First-principles data

the gas-phase ligand exchange MoF6 + Al(CH3)3 → Mo(CH3)F5 + Al(CH3)2F / r2SCAN-D4//ωB97X-D3(BJ) (remark: not checked against measurements) / enthalpy of the singlet transition state relative to the separated reactants at 298 K: -12.1 kJ/mol
the reaction CH3OH* → CH3O* + H* on Rh(111) precovered with 9.9 CO per nm², 1.01 nm² cell / rev-vdW-DF2 (remark: the barrier may be too high, as the path starts above the reactants' lowest state) / O–H distance in the transition state, breaking bond: 1.46 angstrom / magnitude of the imaginary frequency at the transition state in the rigid-slab approximation: 803 cm⁻¹ / Bader charge on the adsorbate in the transition state (net): -0.10 e / ZPE difference between transition state and initial state: -0.20 eV
(100)-(2×1) Si₀.₅Ge₀.₅ with one H on each dimer atom, etch step (*Ge)(*GeH)(*Si)SiH + HCl(g) → (*Ge)(*GeH)(*Si)SiCl + H2(g) (HCl replacing H), at a site where one Si atom starts bonded to H at 1.49, Si at 2.36, Ge at 2.40, Ge at 2.45 Å, 1.22 nm² cell / RPBE//r2SCAN+rVV10 (remark: not checked against measurements; one random arrangement of the alloy) / adsorption energy before reaction (negative if bound): 0.16 eV / overall reaction energy, separated reactants to separated products: -0.67 eV / reaction energy before product desorption, relative to the separated reactants: -0.64 eV / energy to desorb the gaseous product: -0.03 eV
α-Ga₂O₃, Taᵢ / r2SCAN with HSE06 band edges + a hydrogenic model with r2SCAN's band mass (remark: a lower state may be missing; spin-orbit coupling matters here, and is left out; less sure for a partly filled d or f shell; the host's gap may be too narrow) / double donor level (2+/1+) above Ev: 4.57 eV / double donor level (2+/1+) below Ec: 0.07 eV / donor level (1+/0) above Ev: 4.62 eV / donor ionization energy (1+/0): 0.02 eV
wurtzite AlN (P63mc), In on Al's site next to a vacancy of Al, in the lowest form on its migration path / PBEsol (remark: a rival form or path lies close; not checked against measurements) / lowest principal value of the defect elastic dipole, q = -3, Fermi energy at the valence-band maximum (expansion positive): -7.5 eV / middle eigenvalue of the elastic dipole tensor, charge state -3, EF at the valence band maximum (positive for lattice expansion): 31.5 eV / maximum principal elastic dipole, charge -3, EF − E_VBM = 0 (positive for expansion): 31.6 eV
hafnium oxide HfO₂ (#137), Sn_Hf / HSE06 (remark: this charge state isn't settled) / nearest-neighbor Sn-O distance (charge state +2): 1.99 angstrom / Sn displacement from the ideal lattice site, charge state +2: 0.05 angstrom / nearest-neighbor Sn-O distance (charge state 0): 1.99 angstrom / Sn displacement from the ideal lattice site, charge state 0: 0.03 angstrom / nearest-neighbor Sn-O distance (charge state -2): 2.36 angstrom / Sn displacement from the ideal lattice site, charge state -2: 0.01 angstrom
low-density amorphous InGaZnO₄ (4.75 g/cm³), In atom (bonded to 5 O; 3.68 Å from the defect) at an O vacancy (charge 0; the missing O was bonded to 3 In; nearest metals In at 1.7 Å, In at 1.9 Å, In at 2.0 Å, Zn at 3.1 Å and Zn at 3.4 Å) / LAK on r2SCAN geometries (remark: such values missed their lab check, which had only other elements; a learned potential made the glass) / ¹¹⁵In NMR quadrupolar coupling parameter C_Q: 395 MHz
Ru(0001) (clean surface), reaction [C5H14NSi]* + Ti(NMe2)4 → NMe2* + [C5H14NSi]Ti(NMe2)3* (Ti(NMe2)4 = tetrakis(dimethylamido)titanium) at a full inhibitor layer of (dimethylamino)trimethylsilane (bound by SiMe3(NMe2) → SiC5H14N* + ½ H2; 1.9 per nm²), 1.57 nm² cell, gas at 10 Pa / transition-state theory on optB88-vdW//r2SCAN+rVV10 (remark: not checked against measurements; from a constrained structure, not a true saddle; with estimated vibrations) / log10 of the net rate per site in s⁻¹ at 150 °C, for this reaction in the absence of competing ones: -23.0 / log10 of the net rate per site in s⁻¹ at 250 °C, for this reaction in the absence of competing ones: -20.0 / log10 of the net rate per site in s⁻¹ at 350 °C, for this reaction in the absence of competing ones: -19.0
zirconium copper germanide Zr₂CuGe₄ (#63), r2SCAN structure, axes c < a < b / PBEsol + Boltzmann transport with a constant mean free path (remark: the same calculation in r2SCAN missed its lab check; so anisotropic that a polycrystal's value can lie far from the mean) / normal Hall coefficient at 295 K (low field along a, negative for n-type conduction): 11.0 ×10⁻¹⁰ m³/C / low-field ordinary Hall constant at 295 K for a field applied along the b direction (positive if hole-like): 2.81 ×10⁻¹⁰ m³/C / initial slope dρ_H/dB of the ordinary Hall resistivity at 295 K for B ∥ c (negative if electron-like): 12.0 ×10⁻¹⁰ m³/C / low-field ordinary Hall constant at 295 K, averaged over field directions (positive if hole-like): 8.61 ×10⁻¹⁰ m³/C
Ta(HF)NF₃* → TaNF₃* + HF* on TaN(101̄1) (ε phase, N-term.) / RPBE//rev-vdW-DF2 (remark: freeing the products takes more than this barrier; only an estimate, as no saddle converged; a reactant or product has no intact minimum; further bonds break past the saddle) / Ea from the adsorbed reactant: 0.04 eV
amorphous SiO2 with 4.1 OH per nm², gain peak (mostly the Si-H stretch of SiH2 bonded to I and O) in the infrared difference spectrum (after less before, reacting groups only, field normal to the surface, 20 cm-1 line width) of the step O-H* + SiH2I2 → O-SiH2I* + HI, 1.5 nm² cell / r2SCAN+rVV10 (remark: not checked against measurements; one small patch, and a learned potential made the glass; the product may have lower forms) / gain in integrated IR intensity per cell, taken as that of one line of matching height: 43 km/mol
amorphous In-Ga-Zn oxide (In:Ga:Zn = 5:1:6), O atom (bonded to 3 In at 2.08 to 2.14 Å), defect-free, quenched sample 3 / r2SCAN with semicore states (remark: such values missed their lab check; a learned potential made the glass) / ¹⁷O quadrupole coupling C_Q (eQV_zz/h): 3.55 MHz
Gd-doped wurtzite AlN with Gd on 16.7% of cation sites, stress-free, one quasi-random Al40Gd8N48 cell / r2SCAN+rVV10 (remark: this method missed its lab check) / in-plane optical dielectric constant (perpendicular to c): 4.85 / high-frequency dielectric constant parallel to the c axis: 4.97
Si segregated to the Σ3 (111)[11̄0] symmetric tilt GB in body-centred cubic Mo, 1.45 solute atoms per nm² / PBEsol (remark: the same calculation in r2SCAN missed its lab check) / segregation energy at the most stable site, relative to the most stable site in bulk Mo (negative = bound): -0.81 eV
tBuOH adsorbed on bare α-Al2O3(0001), coverage 0.73 per nm², intact / RPBE-D3//r2SCAN+rVV10 / adsorption energy E_ads (negative = exothermic): -1.65 eV
β-Si3N4(0001) with 6.0 NH2 and 6.0 NH per nm², Si atom (in Cl2Si; bonded to 2 Cl, and to N and Si of the surface) of reacted SiCl2 (turned into Cl2H2NSi (with NH2 from the slab, on Si)), coverage 0.67 per nm² / r2SCAN+rVV10 (remark: other products may be lower) / minimum bond distance r_min(Si–Cl): 2.09 angstrom / Si-Cl bond length (max): 2.12 angstrom / distance from adsorbate Si to the bonded surface N atom: 1.71 angstrom / Si–Si(surface) bond distance: 2.38 angstrom / height z (z = 0 at the top heavy atom of the adsorbate-free surface): 0.7 angstrom
gaseous Bi(hmds)3, hmds: bis(trimethylsilyl)amido / PBE0-D3(BJ) / Bi-N internuclear separation (center-ligand): 2.183 angstrom / IAO charge on the central Bi: 1.23 e / Q_Bader of the central Bi: 1.61 e
polar orthorhombic (Pca21) Hf0.5Zr0.5O2 with Al on 6.25% of the cation sites and W on 3.12% of the cation sites, stress-free, one quasi-random Zr15Hf14Al2WO64 cell / LDA / mean static relative permittivity at constant strain: 23.6 / εa at fixed strain (static, long axis): 19.8 / clamped static relative permittivity along b: 25.9 / static relative permittivity εr along the polar c-axis at constant strain: 25.1
TaSi₂-on-TaSi₂(101̄2) thermal ALD (Si-terminated starting surface, TaCl₅ pulse then SiH₂I₂ pulse), doses: 10 Pa for 2 s then 100 Pa for 10 s, with 5 s purges / a mean-field microkinetic model on optB88-vdW//rev-vdW-DF2 (worse than guessing on published processes) (remark: this model missed its lab check; some by-products' volatility is assumed; self-limited growth) / net Si gain per ALD cycle at a substrate temperature of 300 °C: 1.3 atoms/nm² / net Ta gain per ALD cycle at a substrate temperature of 300 °C: 0.65 atoms/nm²
initially bare Si(100), with buckled dimers (p(2×2)), after adsorbing 10.2 H per nm², 1.18 nm² cell / RPBE//r2SCAN+rVV10 (remark: a rebuilt layer, which a real surface needn't reach; r2SCAN+rVV10 missed its lab check on level shifts) / E_vac(modified) − E_vac(unmodified), each relative to the potential deep in the slab: -0.31 eV
the gas-phase dissociative electron attachment e⁻ + SiMe2(OSiH3) → SiMe2⁻ + SiH3O / CCSD(T)//ωB97X-D3(BJ) (remark: not checked against measurements) / 0 K thermochemical threshold energy: 4.14 eV
shorted HfO₂-based FeCAP (Pca21 phase, (001) orientation) with NiSi₂(001) electrodes terminated by nickel, 8 cation planes thick, fluorite-type NiSi2 strained to fit the film, abrupt single-domain model, polarization counted from cubic fluorite / r2SCAN+rVV10 (remark: not checked against measurements; the electrode is strained by up to 6.7%) / Pz(film center)/Pz(bulk): 107 %
Ni(111) with adsorbed CHCHC(O)CHCCHC / rev-vdW-DF2 / shortest interfacial C–Ni bond, adsorbate C to surface Ni: 1.82 angstrom / shortest interfacial O–Ni bond, adsorbate O to surface Ni: 1.98 angstrom / longest intra-adsorbate C-C bond length: 1.47 angstrom / C–O bond length in the adsorbate: 1.30 angstrom
dissociation of gaseous WF₄(OH) into WF₄ and OH / ωB97M-V//ωB97X-D3(BJ) (remark: not checked against measurements) / BDE at 0 K: 3.90 eV